First-principles data

formula	space group	functional	result	expt.
SrGa₂As₂	P6₃/mmc, #194	DFT (r2SCAN)	ρ 5.13 g/cc; formation energy with respect to competing phases 13 meV atom⁻¹; cohesive energy 3.42 eV atom⁻¹	SrGa2As2 (monoclinic, P2/m): density 5.175 g/cm³ (200 K, X-ray density)
Ca3Pt4Al7	I4/mmm	DFT (r2SCAN)	ρ 6.77 g/cc; formation energy with respect to competing phases 218 meV atom⁻¹; cohesive energy 4.62 eV atom⁻¹; density of states at the Fermi energy 0.53 per eV per atom	-
AgSn₂P	R-3m, #166	DFT (r2SCAN)	ρ 6.99 g/cc; formation energy with respect to competing phases 125 meV atom⁻¹; cohesive energy 3.10 eV atom⁻¹; density of states at the Fermi energy 0.32 per eV per atom	-
ScVO4	P2/c	r2SCAN+U	ρ 4.34 g/cc; formation energy with respect to competing phases 52 meV atom⁻¹	ScVO4 (I41/amd): density 3600 kg/m³